Simulation summary

molybdenum phosphide (MoP) (No. 156), lead replacing molybdenum, 1 out of 18
functional: LDA
remark: doubtful: it includes the strain energy of another functional's geometry
substitution energy: 6.24 eV

tantalum vanadium oxide (Ta2VO6) (No. 162), neutral vanadium self-interstitial, 27-atom supercell
functional: r2SCAN+rVV10
net spin moment of the cell: 10 μB
largest spin moment on one atom: 2.433 μB

Rh6In3B2Sn2 (No. 189), neutral indium-on-tin antisite, 26-atom cell, chemical potentials of the pure elements
functional: r2SCAN+SOC
remark: doubtful: it includes the strain energy of another functional's geometry
formation energy: 0.21 eV

gold bismuth arsenide (AuBi2As), (11-20) surface slab, roughly 10 angstroms thick, using the ordered phase's crystallographic axes, outermost gold atoms replaced by nickel
functional: PBEsol
mean distance to the nearest neighbour: 2.727 Å
height between the outermost atoms: 8.232 Å
distance from a replaced site to the nearest atom of the rest of the film: 2.570 Å